DFT results

At the r2SCAN+rVV10 level, SiH3Cl on bare C54-phase TiSi2(001) (undissociated, 0.64 molecules/nm²) (remark: not checked against measurements; the thin slab distorts; the surface is metastable, as it has a lower form; at best metastable, as a reacted form is lower in r2SCAN+rVV10) shows an adsorption energy (negative if bound) of -1.22 eV.

At the harmonic transition-state theory on rev-vdW-DF2 level, C6* (chain) → CCCC* + C2* on Ru(0001) (chain-C6: a chain of bare carbon atoms) (remark: this method missed its lab check on barriers) shows a base-10 logarithm of the forward reaction rate constant in s⁻¹ at 200 °C of -1.2, a base-10 logarithm of the forward reaction rate constant in s⁻¹ at 300 °C of 1.1, a base-10 logarithm of the forward reaction rate constant in s⁻¹ at 400 °C of 2.8 and a log10 of the reverse reaction rate per site in s⁻¹ at unit coverages and 300 °C of 1.5.

According to ωB97M-V/C-PCM//B3LYP-D4, the aqueous cleavage of the Ga-P bond of GaCl2(H2O)-PH2 (a cluster model of GaP) by HCl (3 further explicit waters, etchant at 1 mol/L, its parts already together, a path on which the metal first binds the new group) (remark: this method missed its lab check; includes the metal's uptake of water; the metal may hold too few waters) has a relative Gibbs energy of the pre-reactive complex (25 °C, separated reactants as zero) of 7.3 kJ/mol, a ΔG‡ of the first step (H transfer) measured from the separated reactants at 25 °C of 35.0 kJ/mol, a Gibbs energy of the first intermediate relative to the separated reactants (with the bond whole and no new group other than water on the metal, 25 °C) of 4.0 kJ/mol, a relative free energy of TS2 at 25 °C (Ga-Cl bond formation, separated reactants taken as zero) of 18.7 kJ/mol, a relative Gibbs energy ΔG of INT2 (bond uncleaved, incoming non-water group bound to the metal, 25 °C, separated reactants as zero) of -31.6 kJ/mol and a relative Gibbs energy of the post-reaction complex (25 °C, separated reactants as zero) of -45.4 kJ/mol.

According to r2SCAN+rVV10//rev-vdW-DF2, WC-type RuB (remark: not checked against measurements) has an enthalpy of formation at 298 K (harmonic approximation) of -0.367 eV/atom.

According to PBE0-D3(BJ)//ωB97X-D3(BJ), gaseous C5F10O (name: perfluoro(3-methyl-2-butanone)) (remark: this method's mean absolute error is over its lab check's limit) has an adiabatic electron affinity (AEA) of 1.60 eV.

According to LDA on r2SCAN+rVV10 geometries, a free-standing (112) film of 10 cation layers cut from tetragonal (P42/nmc) Hf0.5Zr0.5O2 (indexed on a 3.6 × 3.6 × 5.2 Å cell, Hf and Zr in alternate planes, bare) (remark: not checked against measurements) has a bulk energy difference ΔE, parent phase minus monoclinic (P21/c) phase of 84.7 meV per cation.

According to CCSD(T)//ωB97X-D3(BJ), F atom loss from gaseous MoHF2 to form MoHF (remark: not checked against measurements) has a 0 K bond dissociation energy of 5.37 eV.

At the r2SCAN on HSE06 geometries level, a defect pair of an O self-interstitial and a C dopant on an Al site (O_i–C_Al) in alpha-Al2O3 (charge 0, spin 1/2, about C1 symmetry, nucleus: O with 1 C at 1.20 Å, part of the defect, 1.84 Å from the atom with the most spin) (remark: this charge is never the stable one) shows an eQV_zz/h at the ¹⁷O nucleus of 8.17 MHz and an integrated spin magnetization in the atom's Voronoi volume of 0.244 electrons.

According to HSE06 on r2SCAN+rVV10 geometries, polar orthorhombic (Pca21) Hf0.5Zr0.5O2 with Gd on 3.12% of the cation sites and F on 1.56% of the anion sites (stress-free, one quasi-random Zr16Hf15GdO63F cell, uniform polarization reversal with the polar and spacer layers swapping roles) (remark: not checked against measurements; may be too low, as this method's own top may lie elsewhere; another path to the same state is lower) has a ferroelectric switching energy barrier of 51.9 meV per formula unit.

According to r2SCAN + a Boltzmann size-effect model, YPd2Si2 (space group I4/mmm) ((101) top surface, current in that plane and perpendicular to [010], single crystal with fully diffuse surfaces) (remark: not checked against measurements; its bulk resistivity comes from a calculation that missed its lab check) has a ρ_film (5 nm, 295 K) of 17.8 uOhm cm, a ρ_film (10 nm, 295 K) of 14.0 uOhm cm and a ρ_film (20 nm, 295 K) of 12.1 uOhm cm.

According to optB86b-vdW, an α-In2Se3 bilayer with outward-facing fourfold-coordinated sides along the AbBcA BaCcB → AbBcA CbAaC sliding path (anion sites in capitals, lowest plane first, at a biaxial strain of +1%) (remark: not checked against measurements; sensitive to the choice of valence shells) has a shear domain-wall energy per unit length in the FK model of 0.699 eV/nm, a tensile-type domain boundary energy (Frenkel-Kontorova) of 1.252 eV/nm and a tensile DW width (FK model) of 5.53 nm.

According to transition-state theory on HSE06-D3(BJ)//r2SCAN+rVV10, the reaction H2S(g) → SH* + H* (dissociative adsorption) at the two atoms of one dimer (bare As and bare As) on clean GaAs(001) β2(2×4) (topmost dimer, cell area 2.55 nm²) (remark: r2SCAN+rVV10 missed its lab check on barriers; the saddle may be that of another motion) has a log rate (base 10, s⁻¹ per free site) with the gas at 1 Torr as the initial state, at 400 °C of -2.3, a log rate (base 10, s⁻¹ per free site) with the gas at 1 Torr as the initial state, at 550 °C of -1.5, a log rate (base 10, s⁻¹ per free site) with the gas at 1 Torr as the initial state, at 700 °C of -0.9, a common logarithm of the rate constant in s⁻¹ for going from an intermediate over the barrier at 400 °C of -0.5, a common logarithm of the rate constant in s⁻¹ for going from an intermediate over the barrier at 550 °C of 1.8 and a common logarithm of the rate constant in s⁻¹ for going from an intermediate over the barrier at 700 °C of 3.5.

At the rev-vdW-DF2 level, an ordered monolayer of the phosphonic acid C8H19O3P (R-PO(OH)2 → RPO3H* + ½ H2, R = octyl) on clean Ta(110) single-crystal surface (2-molecule cell, 5.21 molecules/nm²) (remark: not checked against measurements) shows an energy change per molecule on reaction of the gas with the uncoated surface (negative if energy is released) of -3.43 eV, a SAM formation energy per area vs the unfunctionalized surface and gas-phase precursor (favorable when negative) of -17.9 eV/nm² and a substrate work function before coating of 5.02 eV.

At the r²SCAN level, Si3Ge (P-4m2) with Al on 1.04% of the Si sites (3.8×10²⁰ cm⁻³) (ordered alloy, periodic array of neutral dopants, site beside 2 Si and 2 Ge, at the undoped r2SCAN lattice, site symmetry mm2, no spin-orbit coupling) (remark: not checked against measurements; another form is close in energy, and other methods may prefer it) shows a root-mean-square matrix element for hole scattering by dopants, multiplied by the cell volume, at wavevector transfer 0.49 Å⁻¹ and 0.25 eV from the band edge of 53 eV Å³.

According to CCSD(T)//ωB97X-D3(BJ), the gas-phase ion-pair formation e⁻ + CoH2Cl → CoH2⁺ (rearranged) + Cl⁻ + e⁻ (remark: not checked against measurements; some of this molecule's thresholds have a large triples correction; a ground state's spin is unsure; a species has a lower, rearranged form) has a thermochemical threshold at 0 K of 6.56 eV.

At the r2SCAN-D4//ωB97X-D3(BJ) level, the reaction SeOF2(g) + e⁻ → SeOF⁺(g) + F(g) + 2e⁻ (remark: not checked against measurements) shows a thermochemical threshold at 0 K of 13.66 eV.